First-principles data

formula & space group & system & method & remark & result \\
\hline
RuCl(CO)_ad → RuCl_ad + CO_ad on I-precovered RuAl(100) (Al-term., 5.6 I_ad/nm²) & - & A = 1.07 nm² & optB88-vdW//rev-vdW-DF2 & the same calculation in rev-vdW-DF2 missed its lab check on clean surfaces' barriers; the barrier may be too high, as the path starts above the reactants' lowest state; the saddle has no imaginary mode on a rigid slab; the surface itself rearranges & barrier height from the adsorbed reactant to the transition state 1.83 eV; ETS(covered) − ETS(clean), both relative to the gas phase 0.97 eV \\
vacancy-compensated Lu-doped Pca2₁ Hf₀.₅Zr₀.₅O₂, Lu on 18.8% of cation sites and vacancies on 4.69% of O sites & - & 0 GPa, Hf₁₃Zr₁₃Lu₆O₆₁ quasirandom supercell, single configuration, single domain, 1-axis on the long axis, 3-axis on the polarization vector as defined from cubic fluorite & r2SCAN & not checked against measurements; the polar phase is strongly distorted & stress-form piezoelectric constant (e33) -0.33 C/m²; stress-form piezoelectric constant (e31) -0.11 C/m²; stress-form piezoelectric constant (e32) -0.60 C/m²; stress-form piezoelectric constant (e15) 0.17 C/m²; stress-form piezoelectric constant (e24) 0.76 C/m² \\
SiClN(C(CH₃)(NCH(CH₃)₂))(CH(CH₃)₂) adsorbed on the (111) surface of NiSi terminated by both Ni and Si & - & - & rev-vdW-DF2 & this method missed its lab check; the surface itself rearranges & ΔE_form against gas-phase CH₄, NH₃, SiH₄, HCl and H₂ 3.44 eV \\
dissociative electron attachment to gas-phase OsO₂F₂ yielding OsO₂F⁻ + F & - & - & r²SCAN-D4//ωB97X-D3(BJ) & not checked against measurements & thermochemical onset at 0 K 1.28 eV \\
the gas-phase dissociative electron attachment e⁻ + PdOCl → PdCl⁻ + O & - & - & PBE0-D3(BJ)//ωB97X-D3(BJ) & not checked against measurements & thermochemical onset at 0 K 0.66 eV \\
Cu adatom on Al-terminated θ-CuAl2(001) & - & unreconstructed surface, lowest-energy termination & RPBE + transition-state theory with r²SCAN vibrations & the same calculation in r2SCAN missed its lab check on pure metals' adatoms & log10[D_defect (cm²/s)] at T = 300 °C -6.5; log10 of the surface diffusion coefficient for mass transport times layer thickness, δD_s in cm³/s, at 100 °C for the stoichiometric crystal -22.2; log10 of the surface diffusion coefficient for mass transport times layer thickness, δD_s in cm³/s, at 300 °C for the stoichiometric crystal -18.0; log10 of the surface diffusion coefficient for mass transport times layer thickness, δD_s in cm³/s, at 400 °C for the stoichiometric crystal -16.9 \\
gas-phase dissociation BH(NMe2)⁻ → BH + NMe2⁻ & - & - & ωB97M-V//ωB97X-D3(BJ) & not checked against measurements; the ion is at best metastable & energy change on dissociation at 0 K 4.06 eV \\
outward migration of oxygen at Ir(111) & - & absorbed O (up to 2.15 Å deep) to adsorbed, each in its lowest-energy site, 1.7 atoms/nm² & rev-vdW-DF2 + harmonic transition-state theory & - & decadic logarithm of the 200 °C rate coefficient in s⁻¹ 12.2; decadic logarithm of the 300 °C rate coefficient in s⁻¹ 12.4; decadic logarithm of the 400 °C rate coefficient in s⁻¹ 12.5 \\
reactant complex of the gas-phase reaction Ru(chd)(CO)2 + Si(OOH)(OSiH3)3 → RuH(OOSi(OSiH3)3)(chd)(CO)2 & - & singlet; second reactant: a molecular model of a hydroperoxide; surface modeled: silica; chd: 1,3-cyclohexadiene & ωB97X-D3(BJ) & - & entropy with respect to the infinitely separated reactants (298 K, 1 bar) -219.1 J/(mol K); r(Ru–Si) for the extra bond linking the two reactants 2.38 Å; MBO of the extra Ru–Si bond between the two reactants 0.74; r(Ru–H) for the extra bond linking the two reactants 1.64 Å; MBO of the extra Ru–H bond between the two reactants 0.57; Hirshfeld charge of the first reactant fragment 0.21 e \\
amorphous In-Ga-Zn-O (In:Ga:Zn = 1:1:2) & - & Ga atom (bonded to 4 O; 3.44 Å from the defect) at an O vacancy holding one H (charge -1; as H on metal; the missing O was bonded to 1 In and 2 Zn; nearest metals Zn at 1.6 Å, Zn at 1.9 Å, In at 2.0 Å, Zn at 3.0 Å and Zn at 3.1 Å) & LAK on r²SCAN geometries & such values missed their lab check; a learned potential made the glass; it may ionize in a larger cell; metals trap two of the electrons, and in HSE06 such forms are almost never as stable as charge +1 & ⁷¹Ga NMR quadrupolar coupling parameter C_Q 15.3 MHz \\
a-Si₄O₅N₂ & - & reaction Si-N + HF → Si-F + H-N of one molecule with one Si-N bond, at one 1.62 Å bond picked for a low transition state, with the attacked Si bonded to 3 N and 1 O, and the leaving N to 2 Si at an angle of 142° to the bond, before the molecule comes & r²SCAN+rVV10 & a learned potential made the glass & net charge on the attacked Si by Bader partitioning 3.09 e; Bader charge on the leaving N atom -2.23 e \\
an adlayer of NH2 on Si-terminated C49-TiSi2(021) (axes a < c < b) & - & 1.36 nm² cell & RPBE//rev-vdW-DF2 & not checked against measurements; the surface itself rearranges & integral formation energy per adsorbate at 11.1 nm⁻², NH₃(g)/H₂(g) references -0.16 eV; integral formation energy per adsorbate at 11.8 nm⁻², NH₃(g)/H₂(g) references -0.08 eV; integral formation energy per adsorbate at 12.5 nm⁻², NH₃(g)/H₂(g) references 0.02 eV; integral formation energy per adsorbate at 14.7 nm⁻², NH₃(g)/H₂(g) references 0.23 eV \\
o-hafnium(IV) oxide & Pca2₁ & vacant O site, charge +1, spin 1/2, on the O site with 3 Hf at a mean 2.10 Å, about C1 symmetry, nucleus: O with 3 Hf at 2.01 to 2.19 Å, 3.73 Å from the atom with the most spin & DD-PBE0 on HSE06 geometries & the electron may be partly the host's own & isotropic part of the ¹⁷O hyperfine tensor -8.22 MHz; anisotropic ¹⁷O hyperfine coupling constant b (A∥ = a + 2b) -2.24 MHz; ¹⁷O quadrupole coupling constant 1.81 MHz; Voronoi atomic spin population ρ 0.038 electrons \\
indium gallium oxide (amorphous, 3 In per 1 Ga) & - & O atom (bonded to 4 In; 3.64 Å from the defect) at an O vacancy (charge +2; the missing O was bonded to 4 In and 1 Ga; nearest metals Ga at 2.2 Å, In at 2.2 Å, In at 2.4 Å, In at 2.5 Å and In at 2.6 Å) & r2SCAN & not checked against measurements; a learned potential made the glass; includes a lasting rearrangement of the glass; without the cell's charged background, about 0.2 eV higher per unit of positive charge; with the core hole its sign may differ & initial-state contribution to the O 1s binding energy shift from the average over O atoms in the defect-free film -0.44 eV; initial-state oxygen 1s core-electron binding energy minus that of the same atom without the defect -0.12 eV \\
reaction Si(CH3)3(N(C(CH3)(NCH3))(CH3))* → Si(CH3)2(N(C(CH3)(NCH3))(CH3))* + CH3* on Ru(0001) & - & - & RPBE//rev-vdW-DF2 & not checked against measurements & reaction energy at infinite separation of the adsorbed species -1.01 eV \\
amorphous InGaZnO₄ & - & O atom (neighbours Ga at 1.90 Å (which has 4 O), In at 2.13 Å (5 O), In at 2.14 Å (5 O); 2.67 Å from the defect) at an O vacancy (charge 0; the missing O was bonded to 1 In, 1 Ga and 1 Zn; nearest metals In at 1.8 Å, Zn at 1.9 Å, Ga at 2.3 Å, In at 2.9 Å and In at 3.5 Å), 1 eV broadening applied, energy calibrant: measured ZnO peak & LAK with a full core hole on r²SCAN geometries & not checked against measurements; a learned potential made the glass & peak absorption cross section at the oxygen K edge (1st peak out of 3) 1.36 Mb; O K-edge XAS peak cross-section (peak 2 of 3) 0.67 Mb; σ_peak (O K-edge XAS, peak 3 of 3) 0.50 Mb \\